Calculations on α-V2O5 with r2SCAN+U+rVV10 yield a density of 3.49 g/cc. Measurements on it find a density of 3.357 g/cm³.